DFT results

- (11-20) 4H-SiC with a nitrided SiO2 dielectric, C atom (bonded to 4 Si at 1.83 to 1.91 Å; 2.2 Å from the defect's centre; 2.2 Å into the 4H-SiC from the interface) at interstitial H (charge -1; 3.7 Å into the 4H-SiC from the interface) in a stack: PBEsol ΔSCF on HSE06 geometries (remark: atoms' shifts narrowly missed their lab check; one small model of the interface) C 1s core-level shift relative to the mean binding energy inside defect-free 4H-SiC -0.62 eV, initial-state (IS) core-level shift ΔEIS of C 1s, with the mean binding energy inside defect-free 4H-SiC taken as zero -0.76 eV, final-state shift ΔE_final(C 1s) vs. the mean line inside defect-free 4H-SiC 0.14 eV
- clean (101) face of TiO2 in the anatase structure, C atom (bonded to 3 H and C; one of 3 alike) of intact adsorbed GaEt3, coverage 0.86 per nm²: HSE06 ΔSCF on r2SCAN+rVV10 geometries (remark: not checked against measurements) C 1s CLS (zero at C attached to 3 H and C in gas-phase Et3Ga) -0.77 eV